Calculated properties

formula	theory	surface energy σ [J m⁻²]
(111)-oriented C38-type manganese aluminum germanide surface	r²SCAN	1.20